With HSE06 hybrid DFT, we obtain for a •As≡Ga3 dangling bond with an added F, near the interface of HfO2 on GaAs(110) (interface 2: lower (110) face of GaAs abutting HfO2, 1.1 Å into GaAs) (remark: one site in one model; shallow levels aren't counted; a lower structure may be missing; the passivant doesn't stay bonded at the defect; the defect moves or rebonds away from this site; its depth differs with its charge) a stable charge with the Fermi level at the VBM of GaAs of -1 e and a stable charge with the Fermi level at the CBM of GaAs of -2 e. With TASK, we obtain for an O vacancy–H complex in the interface region of Al2O3 on the Ga-terminated (001) surface of GaAs (0.1 Å into the amorphous Al2O3 from interface 1, the upper cation-terminated (001) face of GaAs against Al2O3) (remark: one site in one model; shallow levels aren't counted; includes a wider rearrangement of the stack; its depth differs with its charge) a stable charge with the Fermi level at the VBM of GaAs of 3 e and a stable charge with the Fermi level at the CBM of GaAs of -1 e. With r2SCAN meta-GGA, we obtain for P vacancy near the pseudomorphic In0.5Ga0.5P/GaAs(001) interface (3.5 Å from interface 1 on the In0.5Ga0.5P side, at a site with 2 Ga and 2 In nearest neighbours) (remark: one site in one model; shallow levels aren't counted) a stable charge with the Fermi level at the VBM of GaAs of 1 e and a stable charge with the Fermi level at the CBM of GaAs of -1 e.